| Compound | System | Functional | Remark | Oxygen-17 quadrupolar coupling C_Q [MHz] |
|---|---|---|---|---|
| amorphous InGaZnO4 (cooled at 270 K/ps) | O atom (bonded to 2 In and 1 Zn; 2.58 Å from the defect) at interstitial H (charge -1; as H on metal; nearest metals Zn at 1.6 Å, Zn at 1.8 Å, In at 2.7 Å, Zn at 3.2 Å and Zn at 3.6 Å) | HSE06 on r2SCAN geometries | such values missed their lab check; a learned potential made the glass; the structure isn't a minimum in HSE06; usually not the lowest form at this charge | 5.91 |